rhombohedral BaGeO (R3̄m, no. 166) by DFT (LDA) → theoretical band-gap energy 0.00 eV
YAl2N3 (Imm2) by DFT (PBEsol) → theoretical band-gap energy 1.79 eV
orthorhombic Sc₂Ni₈AlIn (Immm, no. 71) by hybrid DFT (HSE06) → theoretical band-gap energy 0.00 eV
cubic Hf₆NiPt (Pm3̄, no. 200) by hybrid DFT (HSE06) → theoretical band-gap energy 0.00 eV
monoclinic MgZnCd₅Te₇ (Cm, no. 8), at 4 GPa by hybrid DFT (HSE06) → theoretical band-gap energy 2.07 eV
rhombohedral AlCu₃ (R3̄m, no. 166) by r2SCAN+D4 → theoretical band-gap energy 0.00 eV
AgCuMnSiTe4 (I-4) by hybrid DFT (HSE06) → theoretical band-gap energy 1.31 eV
orthorhombic P (phosphorus) (Amm2, no. 38), +1% biaxial strain in the (001) plane by revPBE0 → theoretical band-gap energy 2.32 eV; vs measured: unstrained P (black phosphorus, Cmce): band gap 0.3 eV (direct)